Calculated properties

formula	space group	method	energy of formation [eV per atom]
tetragonal As2Pd2Sr	I4/mmm	PET-OMat-S (machine-learned potential)	-0.76